DFT results

| Crystal | Symmetry | Theory | Result |
|---|---|---|---|
| tetragonal ScZr₂Rh | No. 99 | r2SCAN meta-GGA | ΔH_f -0.46 eV per atom |
| tetragonal Ba₂Ta₅O₉ | No. 123 | r2SCAN meta-GGA | nearest-neighbour Ta–O distance 1.97 Å; nearest-neighbour Ba–O distance 2.83 Å |
| triclinic C₁₂H₃₄Cl₂N₄O₂P₂Pt | No. 2 | r²SCAN+rVV10 | mean Bader effective charge Q_B of Cl -0.78 e |
| tetragonal Ce₂Ni₂In | No. 127 | r2SCAN meta-GGA | modulus of rigidity 33.2 GPa; Young's modulus 88.6 GPa; Poisson's ratio 0.34; mass density 8.38 g/cm³; modulus of hydrostatic compression 90.4 GPa; universal anisotropy index A^U 0.46 |
| tetragonal Ba₃AlS₅ | No. 140 | r²SCAN+rVV10 | nearest-neighbour Al–S distance 2.23 Å; nearest-neighbour Ba–S distance 3.06 Å |
| monoclinic C₁₄H₁₆CdCl₄N₂ | No. 14 | r²SCAN+rVV10 | effective mass of electrons in the layer plane 3.4 m₀; m_e* (DOS) 4.0 m₀; effective conduction band density of states (300 K) 2e+20 cm⁻³; energy distance from the lowest conduction band to the next 0.16 eV; density of states effective mass of holes 21 m₀; N_v at 300 K 2.4e+21 cm⁻³ |
| ScAgGa2 | Pnma | r2SCAN meta-GGA | C44 66.4 GPa; C55 53.2 GPa; C66 67.3 GPa |
| monoclinic ScHf₃Pt₄ | No. 6 | r2SCAN meta-GGA | ρλ along the worst axis 17.9 ×10⁻¹⁶ Ω m² |
| orthorhombic Y₃Ag₂Ga₉ | No. 71 | r2SCAN meta-GGA | real permittivity ε′ at 633 nm 2.4; imaginary part of the dielectric function at 633 nm 27 |
| monoclinic Hf₃Mn₈Al | No. 8 | r2SCAN meta-GGA | ρλ along the worst axis 41.7 ×10⁻¹⁶ Ω m²; spin polarization P of the electric current 0.0 % |
| rhombohedral La₈AsP₃Se₄ | No. 166 | r²SCAN+rVV10 | cell volume per atom 28.1 A^3/atom |
| tetragonal ordered Pd₇In₀.₅Ga₀.₅ | No. 123 | r2SCAN meta-GGA | Pd 4d PDOS at E_F (states/eV/Pd atom) 1.07; In 5s PDOS at E_F (states/eV/In atom) 0.055; In 5p PDOS at E_F (states/eV/In atom) 0.18; Ga 4s PDOS at E_F (states/eV/Ga atom) 0.063; Ga 4p PDOS at E_F (states/eV/Ga atom) 0.20 |
| hexagonal Ca₅Si₇ | No. 189 | r2SCAN meta-GGA | ⟨ε_2^inter⟩ (800–2500 nm) 17 |
| Ge3O4 | P42/mbc | r2SCAN meta-GGA | m_e* 0.39 m₀ |
| orthorhombic Ba₂In | No. 62 | r2SCAN meta-GGA | spontaneous magnetization 0.044 T; spin polarization ratio at the Fermi level -17 % |
| tetragonal Cu₂ScO₄ | No. 88 | r2SCAN meta-GGA | m_e* 1.90 m₀ |
| orthorhombic Ca₂Ni₂Si | No. 71 | r2SCAN meta-GGA | reflectance (λ = 450 nm) 50 %; reflectance (λ = 550 nm) 54 %; reflectance (λ = 633 nm) 57 %; reflectance (λ = 650 nm) 57 % |
| AcSbS | P4/nmm | r²SCAN+rVV10 | density of states at the Fermi level with spin-orbit coupling 0.09 per eV per atom |
| Sr2VO3(PO4) | Cm | HSE06 hybrid DFT | computed band gap E_g 4.99 eV |
| orthorhombic LaMgSi | No. 62 | r2SCAN meta-GGA | average Bader volume of La 25.4 Å³; average Bader volume of Mg 8.3 Å³; average Bader volume of Si 39.5 Å³ |
| rhombohedral TiNbC₂ | No. 166 | r2SCAN meta-GGA | mean Bader effective charge Q_B of Ti 1.78 e; mean Bader effective charge Q_B of Nb 1.88 e; mean Bader effective charge Q_B of C -1.83 e |
| rhombohedral CaHgAl₂Br₈ | No. 148 | r²SCAN+rVV10 | occupation n_5d per Hg atom 10; barycentre of the filled part of the Hg 5d band referenced to the valence band edge E_v -3.88 eV; occupation n_3p per Al atom 1.5; occupation n_4p per Br atom 5.5; barycentre of the filled part of the Br 4p band referenced to the valence band edge E_v -3.00 eV |
| orthorhombic La₂Rh₈As | No. 38 | r2SCAN meta-GGA | average Bader volume of La 20.0 Å³; average Bader volume of Rh 17.4 Å³; average Bader volume of As 16.3 Å³ |
| tetragonal Zr₅Ru₄Pt | No. 123 | r2SCAN meta-GGA | modulus of rigidity 56.5 GPa; Young's modulus 154 GPa; Poisson's ratio 0.36; mass density 9.97 g/cm³; modulus of hydrostatic compression 187 GPa; universal anisotropy index A^U 1.0 |
| CuCr2O6 | P-1 | r²SCAN+U | m_e* 3.40 m₀ |
| orthorhombic CuAgIn₂ | No. 44 | r2SCAN meta-GGA | real permittivity ε′ at 633 nm -17; imaginary part of the dielectric function at 633 nm 24 |
| cubic LiBaH₃ (barium lithium hydride) | No. 221 | r2SCAN meta-GGA | m_e* (DOS) 0.88 m₀; effective conduction band density of states (300 K) 2.1e+19 cm⁻³; energy distance from the lowest conduction band to the next 2.13 eV; hole mass 0.42 m₀; density of states effective mass of holes 0.89 m₀; N_v at 300 K 2.1e+19 cm⁻³ |
| monoclinic Ba₄PtAu₂ | No. 12 | r2SCAN meta-GGA | ρλ along the worst axis 62.8 ×10⁻¹⁶ Ω m² |
| RbRhF4 | I4/mcm | r²SCAN shifted to the HSE06 gap | static index of refraction (electronic only) 1.72; high-frequency dielectric constant ε_∞ 2.97; n at 589 nm 1.79; birefringence in the long-wavelength limit 0.109; refractive-index anisotropy at 589 nm 0.170; reciprocal dispersive power 13 |
| trigonal ordered Rb₀.₅K₁.₅SO₄ | No. 164 | r2SCAN meta-GGA | nearest-neighbour S–O distance 1.47 Å; nearest-neighbour K–O distance 2.52 Å; nearest-neighbour Rb–O distance 2.77 Å |
| monoclinic Sm₃Ti₃O₈Se₂ | No. 11 | r²SCAN+U | m_e* 2.00 m₀ |
| C-type chromium(III) metaphosphate | - | r²SCAN+U | average Bader volume of Cr 7.6 Å³; average Bader volume of P 2.8 Å³; average Bader volume of O 15.4 Å³ |